First-principles data

formula; symmetry; system; functional; result
FeSTe; #31; 300 K; r2SCAN; "phonon thermal conductivity 15 W/(m·K); lattice thermal conductivity κ_pure of isotopically pure material 16 W/(m·K); lattice thermal conductivity κ_L for 100 nm grains 8.3 W/(m·K); thermal diffusivity of the lattice 6.9 mm²/s; constant-volume volumetric heat capacity ρc_v 2.14 MJ/(m³ K); heat-capacity-weighted mean anharmonic linewidth relative to frequency (%) 0.41"
AlF6Ir; #148; 600 K; r2SCAN; "phonon thermal conductivity 8.4 W/(m·K); lattice thermal conductivity κ_pure of isotopically pure material 8.4 W/(m·K); lattice thermal conductivity κ_L for 100 nm grains 6.3 W/(m·K); thermal diffusivity of the lattice 2.5 mm²/s; constant-volume volumetric heat capacity ρc_v 3.41 MJ/(m³ K); heat-capacity-weighted mean anharmonic linewidth relative to frequency (%) 3.2"
K2NiF4-type F4NiRb2; -; 300 K; r²SCAN+U; "phonon thermal conductivity 3.0 W/(m·K); lattice thermal conductivity κ_pure of isotopically pure material 3.0 W/(m·K); lattice thermal conductivity κ_L for 100 nm grains 2.1 W/(m·K); thermal diffusivity of the lattice 1.3 mm²/s; constant-volume volumetric heat capacity ρc_v 2.30 MJ/(m³ K); heat-capacity-weighted mean anharmonic linewidth relative to frequency (%) 4.3"
C2H6MnO6P2; P-1; at 300 K; r²SCAN+rVV10; "lattice thermal conductivity κ_L in the a direction 2.1 W/(m·K); κ_L,b 2.3 W/(m·K); LTC along the c-axis 1.8 W/(m·K)"
K3B6O10Br; R3m; at 300 K; r2SCAN; "lattice thermal conductivity κ_L in the a direction 2.4 W/(m·K); κ_L,b 2.4 W/(m·K); LTC along the c-axis 2.3 W/(m·K)"
Hf2N2Se; P-3m1; at 600 K; r2SCAN; "phonon thermal conductivity 6.8 W/(m·K); lattice thermal conductivity κ_pure of isotopically pure material 6.9 W/(m·K); lattice thermal conductivity κ_L for 100 nm grains 5.5 W/(m·K); thermal diffusivity of the lattice 2.6 mm²/s; constant-volume volumetric heat capacity ρc_v 2.59 MJ/(m³ K); heat-capacity-weighted mean anharmonic linewidth relative to frequency (%) 1.7"
As2Mo2O12Sr; #14; 300 K; r2SCAN; "lattice thermal conductivity κ_L in the a direction 2.1 W/(m·K); κ_L,b 1.1 W/(m·K); LTC along the c-axis 1.4 W/(m·K)"
tetragonal ClLaO; #129; 300 K; r2SCAN; "phonon thermal conductivity 5.3 W/(m·K); lattice thermal conductivity κ_pure of isotopically pure material 5.4 W/(m·K); lattice thermal conductivity κ_L for 100 nm grains 4.1 W/(m·K); thermal diffusivity of the lattice 2.8 mm²/s; constant-volume volumetric heat capacity ρc_v 1.88 MJ/(m³ K); heat-capacity-weighted mean anharmonic linewidth relative to frequency (%) 1.9"